Simulation summary

1. bare NiAl(110), ordered monolayer of the sulfonic acid C4H10O3S (R-SO3H → RSO3* + ½ H2, R = butyl), 3.46 molecules per nm², 2 per cell: rev-vdW-DF2 (remark: this kind of calculation missed its lab check) monolayer thickness (from the uncoated surface's top atom to the molecules', not counting H) 6.5 Å
2. adsorbate-free Cu(100) surface, ordered monolayer of the phosphonic acid C11H23O3P (R-PO(OH)2 → RPO3H* + ½ H2, R = undec-10-enyl), coverage 3.94 molecules nm⁻², 1 per surface cell: rev-vdW-DF2 (remark: this kind of calculation missed its lab check) monolayer thickness (from the uncoated surface's top atom to the molecules', not counting H) 13.1 Å
3. bare Al(111), ordered monolayer of the thiol C11H24S (R-SH → RS* + ½ H2, R = undecyl), 3.63 molecules per nm², 1 per cell: rev-vdW-DF2 (remark: this kind of calculation missed its lab check) monolayer thickness (from the uncoated surface's top atom to the molecules', not counting H) 11.6 Å
4. clean rutile SnO2(110), ordered monolayer of the thiol C12H23F3S (R-SH → RS* + H*, R = 12,12,12-trifluorododecyl, H* on a surface anion), coverage 2.33 molecules nm⁻², 1 per surface cell: rev-vdW-DF2 (remark: this kind of calculation missed its lab check; sensitive to the slab's thickness) monolayer thickness (from the uncoated surface's top atom to the molecules', not counting H) 8.8 Å
5. bare CoSi2(111), ending in a Si-Co-Si trilayer, ordered monolayer of the thiol C12H26S (R-SH → RS* + ½ H2, R = dodecyl), coverage 3.28 molecules nm⁻², 2 per surface cell: rev-vdW-DF2 (remark: this kind of calculation missed its lab check) monolayer thickness (from the uncoated surface's top atom to the molecules', not counting H) 11.1 Å
6. adsorbate-free Rh(111) surface, ordered monolayer of the thiol C11H22S (R-SH → RS* + ½ H2, R = undec-10-enyl), coverage 4.02 molecules nm⁻², 1 per surface cell: rev-vdW-DF2 (remark: this kind of calculation missed its lab check) monolayer thickness (from the uncoated surface's top atom to the molecules', not counting H) 11.5 Å
7. adsorbate-free Ta(110) surface, ordered monolayer of the phosphonic acid C11H26NO3P (R-PO(OH)2 → RPO3H* + ½ H2, R = 11-aminoundecyl), coverage 4.35 molecules nm⁻², 1 per surface cell: rev-vdW-DF2 (remark: this kind of calculation missed its lab check) monolayer thickness (from the uncoated surface's top atom to the molecules', not counting H) 15.7 Å
8. clean rutile TiO2(110), ordered monolayer of the thiol C12H23F3S (R-SH → RS* + H*, R = 12,12,12-trifluorododecyl, H* on a surface anion), coverage 2.61 molecules nm⁻², 1 per surface cell: rev-vdW-DF2 (remark: this kind of calculation missed its lab check; sensitive to the slab's thickness) monolayer thickness (from the uncoated surface's top atom to the molecules', not counting H) 9.2 Å
9. hydroxylated α-Al2O3(1-102) with 4.1 terminal and 4.1 bridging OH per nm², ordered monolayer of the silanetriol C8H20O3Si (O-H* + R-Si(OH)3 → O-Si(OH)2R* + H2O, R = octyl), coverage 4.11 molecules nm⁻², 1 per surface cell: rev-vdW-DF2 (remark: this kind of calculation missed its lab check; the silanes aren't cross-linked; protons moved, so the layer isn't quite the equation's product) monolayer thickness (from the uncoated surface's top atom to the molecules', not counting H) 8.9 Å
10. bare (001)-oriented monoclinic HfO2 surface, ordered monolayer of the phosphonic acid C6H2F5O3P (R-PO(OH)2 → RPO3H* + H*, R = pentafluorophenyl, H* on a surface anion), coverage 1.9 molecules nm⁻², 1 per surface cell: rev-vdW-DF2 (remark: this kind of calculation missed its lab check; protons moved, so the layer isn't quite the equation's product; includes a rearrangement of the surface; the reference surface relaxed to a lower form) monolayer thickness (from the uncoated surface's top atom to the molecules', not counting H) 6.5 Å
11. clean Ta-terminated θ-TaN(0001), ordered monolayer of the thiol C4H10S (R-SH → RS* + ½ H2, R = butyl), coverage 5.38 molecules nm⁻², 2 per surface cell: rev-vdW-DF2 (remark: this kind of calculation missed its lab check) monolayer thickness (from the uncoated surface's top atom to the molecules', not counting H) 6.6 Å
12. adsorbate-free Ir(111) surface, ordered monolayer of the carboxylic acid C13H23F3O2 (R-COOH → RCOO* + ½ H2, R = 12,12,12-trifluorododecyl), coverage 3.93 molecules nm⁻², 1 per surface cell: rev-vdW-DF2 (remark: this kind of calculation missed its lab check) monolayer thickness (from the uncoated surface's top atom to the molecules', not counting H) 14.9 Å
13. uncovered (10-10) surface of hexagonal wurtzite-type ZnO, ordered monolayer of the thiol C12H10S (R-SH → RS* + H*, R = biphenyl-4-yl, H* on a surface anion), coverage 2.98 molecules nm⁻², 1 per surface cell: rev-vdW-DF2 (remark: this kind of calculation missed its lab check) monolayer thickness (from the uncoated surface's top atom to the molecules', not counting H) 7.4 Å
14. bare AlN(10-10), ordered monolayer of the thiol C6H5F9S (R-SH → RS* + H*, R = 1H,1H,2H,2H-perfluorohexyl, H* on a surface anion), 2.16 molecules per nm², 1 per cell: rev-vdW-DF2 (remark: this kind of calculation missed its lab check) monolayer thickness (from the uncoated surface's top atom to the molecules', not counting H) 6.8 Å
15. hexagonal 4H-SiC(0001) with one OH per top-layer Si, ordered monolayer of the silanetriol C2H8O3Si (O-H* + R-Si(OH)3 → O-Si(OH)2R* + H2O, R = ethyl), coverage 3.49 molecules nm⁻², 2 per surface cell: rev-vdW-DF2 (remark: this kind of calculation missed its lab check; on the hexagonally stacked one of this polytype's two terraces; the silanes aren't cross-linked) monolayer thickness (from the uncoated surface's top atom to the molecules', not counting H) 4.2 Å
16. clean rutile GeO2(110), ordered monolayer of the carboxylic acid C13H26O2 (R-COOH → RCOO* + H*, R = dodecyl, H* on a surface anion), coverage 3.74 molecules nm⁻², 2 per surface cell: rev-vdW-DF2 (remark: this kind of calculation missed its lab check; sensitive to the slab's thickness) monolayer thickness (from the uncoated surface's top atom to the molecules', not counting H) 11.7 Å